| Compound | Space group | Case | Theory | Surface energy σ [J m-2] |
|---|---|---|---|---|
| CuPt-ordered GaAlAs2 | R3m | (11-20) surface | r2SCAN+rVV10 | 0.9 |
| (112)-oriented Bi3TiNbO9 surface | P21 | - | r2SCAN+rVV10 | 1.1 |